{"formula": "NaPr2(SO4)2F3", "sg": "C2/c", "xc": "DFT-r2SCAN", "rms displacement of F along the a axis at 298 K [Å]": 0.098, "rms displacement of F along the b axis at 298 K [Å]": 0.111, "√⟨u_c²⟩ of F at 298 K [Å]": 0.103}
{"formula": "BiCuO3", "sg": "Pnma", "xc": "DFT-r2SCAN", "rms displacement of Bi along the a axis at 298 K [Å]": 0.084, "rms displacement of Bi along the b axis at 298 K [Å]": 0.078, "√⟨u_c²⟩ of Bi at 298 K [Å]": 0.092, "rms displacement of Cu along the a axis at 298 K [Å]": 0.083, "rms displacement of Cu along the b axis at 298 K [Å]": 0.072, "√⟨u_c²⟩ of Cu at 298 K [Å]": 0.096}
{"formula": "Mg2SiO4", "sg": "P-3m1", "xc": "DFT-r2SCAN", "√⟨u_c²⟩ of Mg at 298 K [Å]": 0.071, "u_rms of Mg perpendicular to c at 298 K [Å]": 0.078, "√⟨u_c²⟩ of Si at 298 K [Å]": 0.051, "u_rms of Si perpendicular to c at 298 K [Å]": 0.064, "√⟨u_c²⟩ of O at 298 K [Å]": 0.065, "u_rms of O perpendicular to c at 298 K [Å]": 0.073}
{"formula": "Ba2HI2F", "sg": "P-4m2", "xc": "r2SCAN+rVV10", "√⟨u_c²⟩ of F at 298 K [Å]": 0.125, "u_rms of F perpendicular to c at 298 K [Å]": 0.122}
{"formula": "Cs2KCoCl6", "sg": "Immm", "xc": "r2SCAN+U+rVV10", "rms displacement of Co along the a axis at 298 K [Å]": 0.120, "rms displacement of Co along the b axis at 298 K [Å]": 0.119, "√⟨u_c²⟩ of Co at 298 K [Å]": 0.118, "rms displacement of Cl along the a axis at 298 K [Å]": 0.200, "rms displacement of Cl along the b axis at 298 K [Å]": 0.204, "√⟨u_c²⟩ of Cl at 298 K [Å]": 0.197}
{"formula": "cordylite-(Ce) NaBaCe2(CO3)4F", "xc": "r2SCAN+U", "√⟨u_c²⟩ of Na at 298 K [Å]": 0.101, "u_rms of Na perpendicular to c at 298 K [Å]": 0.159, "√⟨u_c²⟩ of Ba at 298 K [Å]": 0.103, "u_rms of Ba perpendicular to c at 298 K [Å]": 0.096, "√⟨u_c²⟩ of Ce at 298 K [Å]": 0.078, "u_rms of Ce perpendicular to c at 298 K [Å]": 0.078}
{"formula": "KNH2SO3", "sg": "Pbcm", "xc": "DFT-r2SCAN", "rms displacement of H along the a axis at 298 K [Å]": 0.229, "rms displacement of H along the b axis at 298 K [Å]": 0.178, "√⟨u_c²⟩ of H at 298 K [Å]": 0.211, "rms displacement of S along the a axis at 298 K [Å]": 0.129, "rms displacement of S along the b axis at 298 K [Å]": 0.119, "√⟨u_c²⟩ of S at 298 K [Å]": 0.115}
{"formula": "LaPtO3", "sg": "Pbcm", "xc": "DFT-r2SCAN", "rms displacement of La along the a axis at 298 K [Å]": 0.076, "rms displacement of La along the b axis at 298 K [Å]": 0.082, "√⟨u_c²⟩ of La at 298 K [Å]": 0.076, "rms displacement of Pt along the a axis at 298 K [Å]": 0.076, "rms displacement of Pt along the b axis at 298 K [Å]": 0.067, "√⟨u_c²⟩ of Pt at 298 K [Å]": 0.061}
{"formula": "Y2NiPdO6", "sg": "P2_1/c", "xc": "r2SCAN+U", "rms displacement of Y along the a axis at 298 K [Å]": 0.069, "rms displacement of Y along the b axis at 298 K [Å]": 0.061, "√⟨u_c²⟩ of Y at 298 K [Å]": 0.071, "rms displacement of Ni along the a axis at 298 K [Å]": 0.065, "rms displacement of Ni along the b axis at 298 K [Å]": 0.064, "√⟨u_c²⟩ of Ni at 298 K [Å]": 0.062}
{"formula": "Sr2CuO3", "sg": "Immm", "xc": "DFT-r2SCAN", "rms displacement of Sr along the a axis at 298 K [Å]": 0.074, "rms displacement of Sr along the b axis at 298 K [Å]": 0.077, "√⟨u_c²⟩ of Sr at 298 K [Å]": 0.069, "rms displacement of Cu along the a axis at 298 K [Å]": 0.081, "rms displacement of Cu along the b axis at 298 K [Å]": 0.062, "√⟨u_c²⟩ of Cu at 298 K [Å]": 0.063}
{"formula": "CuScSe2", "sg": "C2/m", "xc": "DFT-r2SCAN", "rms displacement of Cu along the a axis at 298 K [Å]": 0.111, "rms displacement of Cu along the b axis at 298 K [Å]": 0.116, "√⟨u_c²⟩ of Cu at 298 K [Å]": 0.119, "rms displacement of Sc along the a axis at 298 K [Å]": 0.098, "rms displacement of Sc along the b axis at 298 K [Å]": 0.090, "√⟨u_c²⟩ of Sc at 298 K [Å]": 0.094}
{"formula": "Ba6TeSe3S2", "sg": "C2/m", "xc": "r2SCAN+rVV10", "rms displacement of Ba along the a axis at 298 K [Å]": 0.106, "rms displacement of Ba along the b axis at 298 K [Å]": 0.104, "√⟨u_c²⟩ of Ba at 298 K [Å]": 0.104, "rms displacement of Te along the a axis at 298 K [Å]": 0.105, "rms displacement of Te along the b axis at 298 K [Å]": 0.102, "√⟨u_c²⟩ of Te at 298 K [Å]": 0.099}